* NiPt2Sc (space group P4/mmm, No. 123): DFT-HSE06 magnetic moment 0.2 μB/atom
* CrF6GeIn (space group P3, No. 143): PBEsol+SOC magnetic moment 0.3 μB/atom